Calculated properties

Within r2SCAN+rVV10, Fr4TlBr5 (I4) is found to have a hole effective mass along the c axis of 1.1 m_0. HgMn(SeO4)2 (C2/m) was studied in r2SCAN+U, where its mh* at 10° from [10−1] equals 1.8 m_0, its mh* at 19° from [101] equals 2.2 m_0 and its m*h,b equals 4.5 m_0. Within r2SCAN+U, CaCoF4 (Cmmm) is found to have a hole effective mass along a of 19 m_0 and a hole effective mass along the c axis of 37 m_0. Within r2SCAN+U, Cs2BaCo2O6 (C2/m) is found to have a hole effective mass along a of 2.1 m_0 and a m*h,b of 11 m_0. Sr2ScBi2 (Ibam) was studied in r2SCAN+rVV10, where its hole effective mass along a equals 1.2 m_0 and its hole effective mass along the c axis equals 3.7 m_0. Within r²SCAN, scandium zirconate (Sc4Zr3O12) (P-1) is found to have a mh* at 15° from [111] of 3.4 m_0, a mh* at 20° from [10−1] of 5.2 m_0 and a mh* at 21° from [1−10] of 6.5 m_0. Within r2SCAN+rVV10, C6H5N2O6Rb (P21/c) is found to have a hole effective mass at 2° from the c axis of 14 m_0 and a m*h,b of 48 m_0. C16H22N2O20P4Zn3 (P-1) was studied in r2SCAN+rVV10, where its mh* at 20° from [101] equals 9.2 m_0 and its mh* at 16° from [10−1] equals 15 m_0. Within r²SCAN, LiTl2Rh3F12 (R-3m) is found to have a hole effective mass mh* in the (001) plane of 4.5 m_0 and a hole effective mass along the c axis of 27 m_0. Within r²SCAN, LiInSnO4 (Imma) is found to have a m*h,b of 1.0 m_0 and a hole effective mass along the c axis of 21 m_0. Within r2SCAN+rVV10, 6H-rubidium magnesium chloride (P63/mmc) is found to have a hole effective mass mh* in the (001) plane of 2.0 m_0 and a hole effective mass along the c axis of 3.5 m_0. CsOsCl6 (R-3m) was studied in r2SCAN+rVV10, where its hole effective mass mh* in the (001) plane equals 7.3 m_0 and its hole effective mass along the c axis equals 21 m_0.